Computed values

1. Ba2H3Br (P-3m1, No. 164): DFT (r2SCAN) mass-specific isochoric heat capacity at 298 K 0.289 J g⁻¹ K⁻¹
2. Cu6InO8 (Fm-3m, No. 225): DFT (r2SCAN) single-axis rms displacement u_rms (Cu, 298 K) 0.074 Å, single-axis rms displacement u_rms (In, 298 K) 0.066 Å, single-axis rms displacement u_rms (O, 298 K) 0.080 Å
3. WMo2Se6 (P3m1, No. 156): r2SCAN+rVV10 and r2SCAN electron–LO-phonon coupling constant α_e 0.024, electron polaron binding energy 0.87 meV, electron polaron effective mass 0.64 m_e, Fröhlich coupling constant α for holes 0.031, binding energy E_pol of a hole polaron 1.1 meV, m_pol (holes) 1.0 m_e
4. Mg6Ni16As7 (Fm-3m, No. 225): DFT (r2SCAN) wavenumber shift per unit pressure of the highest-lying mode 4.7 cm-1/GPa, mode Grüneisen parameter γ of the highest optical phonon 2.30, lowest mode Grüneisen constant from 50 cm-1 upwards 1.33, K 150 GPa